Computed values

Compound, Symmetry, Method, Result
zinc chloroborate boracite, -, r2SCAN, formation energy -2.36 eV per atom
monoclinic HgZn2Se3 (mercury zinc selenide), Cc, r²SCAN+rVV10, bulk modulus 63 GPa